Simulation summary

- double perovskite La2MgGeO6: HSE calculated minimum vertical band gap 6.229 eV
- PdPtTa2 [Cmmm, orthorhombic], +1.5% equibiaxial strain in (001), other strain components zero: optB88-vdW calculated VBM–CBM gap 0.00 eV
- CdSr2Sb2 [Cmc21, orthorhombic], under uniaxial strain of +0.5% in the [001] direction: GGA-PBEsol (remark: without LO-TO splitting) maximum zone-center phonon frequency (no LO-TO splitting) 153 cm^-1
- Sr4TeSe3 [Pmmm, orthorhombic]: MACE-MPA-0 (machine-learned potential) VRH shear modulus G 25.40 GPa, modulus of elasticity (Hill average) 62.30 GPa, Voigt-Reuss-Hill Poisson ratio ν_VRH 0.227, polycrystalline longitudinal sound velocity 3.991 km/s, aggregate shear-wave velocity V_S 2.373 km/s, θ_D from the mean sound velocity 244.1 K
- Be4Te3Se [Amm2, orthorhombic], under biaxial strain of +1% in the (010) plane: HSE minimum optical phonon frequency ω_min at the Γ point (imaginary modes negative) 32.37 cm^-1
- CdAgCuSiSe2Te2 [P1, triclinic]: DFT-LDA formation energy -0.21 eV/atom
- ScInY2N4 [C2/m]: PET-OMat-S (machine-learned potential) minimum optical phonon frequency ω_min at the Γ point (imaginary modes negative) 108.3 cm^-1, lattice thermal conductivity at room temperature, averaged over x, y and z 7.610 W m⁻¹ K⁻¹, isotropic average of the lattice thermal conductivity tensor at room temperature in the absence of isotopic disorder 7.613 W m⁻¹ K⁻¹
- BaPtWO6 [P312]: GGA-PBEsol formation energy -1.91 eV/atom
- yttrium niobate [P21/c, monoclinic]: GGA-PBEsol hole conductivity effective mass (directional harmonic mean) 4.313 m0, VRH shear modulus G 84.65 GPa, modulus of elasticity (Hill average) 219.5 GPa, Voigt-Reuss-Hill Poisson ratio ν_VRH 0.296, polycrystalline longitudinal sound velocity 7.468 km/s
- alpha-quartz silica [P3221, trigonal], under uniaxial strain of +1.5% in the [0001] direction: r²SCAN E(ε) − E(0) 0.904 meV per atom, uniaxial tensile stress (negative in compression) 1.526 GPa
- CsRbCaCl4 [I4mm]: TASK (remark: doubtful) hole conductivity effective mass (directional harmonic mean) 3.744 m0
- NiInSe2 [P-6m2, hexagonal]: HSE calculated VBM–CBM gap 0.00 eV